DFT results

Calculations on the (110) face of gamma-Ni (7.3 Å slab) with LDA yield a density of states within about 0.2 eV of the Fermi energy of 1.883 states/eV per atom, a spin polarization ratio near the Fermi energy of -83.69 % and a maximum spin magnetic moment on a single atom of 0.752 Bohr magnetons.

With PBE, we obtain for a sheet of ZrPtS2Te2 (Pm) (2 layers) a density of states within about 0.2 eV of the Fermi energy of 0.262 states/eV per atom.

With r2SCAN, we obtain for the (100) face of Ca2CuO2Cl2 (I4/mmm, #139) (9.6 Å slab) a density of states within about 0.2 eV of the Fermi energy of 0.147 states/eV per atom.

Calculations on a (311) film of Pd (about 10 Å thick) with PBE yield a density of states within about 0.2 eV of the Fermi energy of 2.109 states/eV per atom.

With PBE, we obtain for the (001) face of 3C-Ag (8.2 Å slab) a density of states within about 0.2 eV of the Fermi energy of 0.279 states/eV per atom.

With r2SCAN, we obtain for the (11-20) surface of ZrTiC2 (R-3m) (4.8 Å film) a density of states within about 0.2 eV of the Fermi energy of 0.444 states/eV per atom.

Calculations on the (101) face of W2B (I4/mcm, #140) (3.6 Å slab) with LDA yield a density of states within about 0.2 eV of the Fermi energy of 0.700 states/eV per atom.

With PBEsol, we obtain for ScAg2 (I4/mmm, #139) a density of states within about 0.2 eV of the Fermi energy of 0.415 states/eV per atom and an average vF of 5.072 10⁵ m/s.

With LDA, we obtain for W2MoGeSi5 (Fmm2, #42) (remark: doubtful) a density of states within about 0.2 eV of the Fermi energy of 0.094 states/eV per atom.

Calculations on α-Fe2O3 with optB86b-vdW yield a density of states within about 0.2 eV of the Fermi energy of 1.333 states/eV per atom, a spin polarization ratio near the Fermi energy of -32.73 % and a maximum spin magnetic moment on a single atom of 3.017 Bohr magnetons. Measurements on it find an ordered moment of 5 μB (α, corundum, for Fe).

Calculations on VWN2 (Imm2, #44) with PBEsol yield a density of states within about 0.2 eV of the Fermi energy of 0.492 states/eV per atom, an average vF of 4.104 10⁵ m/s, an isotropic shear modulus μ (Hill approximation) of 250.7 GPa, an aggregate Young's modulus Y (VRH) of 618.2 GPa, a ν (Hill average) of 0.233 and a longitudinal sound velocity vl (polycrystalline) of 7.806 km s⁻¹.

Calculations on the (11-20) face of Li4Cu2AgAl (R-3m, #166) (4.2 Å slab) with PBEsol yield a density of states within about 0.2 eV of the Fermi energy of 0.409 states/eV per atom.

With PBEsol, we obtain for the (10-11) surface of 3R-CaSi2 (R-3m) (19.4 Å film) a density of states within about 0.2 eV of the Fermi energy of 0.348 states/eV per atom.

Calculations on anti-CdCl2-type Y2C with PBE yield a density of states within about 0.2 eV of the Fermi energy of 0.911 states/eV per atom and an average vF of 2.180 10⁵ m/s.

Calculations on the (100) face of orthorhombic Cu2GeSe3 (6.0 Å slab) with PBE+D3 yield a density of states within about 0.2 eV of the Fermi energy of 0.410 states/eV per atom.

With rev-vdW-DF2, we obtain for the (110) face of PtPd (I41/amd, #141) (5.6 Å slab) a density of states within about 0.2 eV of the Fermi energy of 2.306 states/eV per atom.